First-principles data

We ran DFT-r2SCAN on SnGe4C (Cm, monoclinic) and found that its electronic density of states near the Fermi level (within about 0.2 eV) is 0.090 states/eV per atom. We ran DFT (LDA) on L12 TaIr3(311) (Pm-3m, cubic) (film thickness 4.7 Å) and found that its electronic density of states near the Fermi level (within about 0.2 eV) is 0.879 states/eV per atom. When a 2D sheet of TiSTe (P2/m, monoclinic) (4 layers thick) is calculated with DFT (LDA), the electronic density of states near the Fermi level (within about 0.2 eV) is 0.350 states/eV per atom. We ran DFT (LDA) on L21 TaCo2Al(110) (film thickness 8.3 Å) and found that its electronic density of states near the Fermi level (within about 0.2 eV) is 0.922 states/eV per atom and its highest spin magnetic moment among all atomic sites is 0.001 μB. We ran DFT-r2SCAN on Sc5Zn4Al(101) (P4/mmm, tetragonal) (film thickness 9.7 Å) and found that its electronic density of states near the Fermi level (within about 0.2 eV) is 0.912 states/eV per atom. When Bi2InSbTe6(010) (Imm2, orthorhombic) (film thickness 9.5 Å) is calculated with DFT-PBEsol, the electronic density of states near the Fermi level (within about 0.2 eV) is 0.588 states/eV per atom. We ran SG4 on the (110) surface of Ta8Mo (I4/mmm) (13.9 Å film) and found that its electronic density of states near the Fermi level (within about 0.2 eV) is 1.224 states/eV per atom. When WPt2Ni(100) (I4/mmm, tetragonal) (film thickness 5.7 Å) is calculated with DFT (LDA), the electronic density of states near the Fermi level (within about 0.2 eV) is 1.147 states/eV per atom. When RuRh(10-11) (P-3m1, trigonal) (film thickness 9.0 Å) is calculated with DFT-r2SCAN, the electronic density of states near the Fermi level (within about 0.2 eV) is 1.324 states/eV per atom. We ran BEEF-vdW on Ti5WZn2(100) (I4/mmm, tetragonal) (film thickness 6.8 Å) and found that its electronic density of states near the Fermi level (within about 0.2 eV) is 1.579 states/eV per atom. We ran DFT-r2SCAN on PdAg2 (I4/mmm) and found that its electronic density of states near the Fermi level (within about 0.2 eV) is 0.335 states/eV per atom and its ⟨v_F⟩ is 9.304 10⁵ m/s. We ran DFT-PBEsol on TiNbC (R3m, rhombohedral) and found that its electronic density of states near the Fermi level (within about 0.2 eV) is 0.731 states/eV per atom and its ⟨v_F⟩ is 3.333 10⁵ m/s.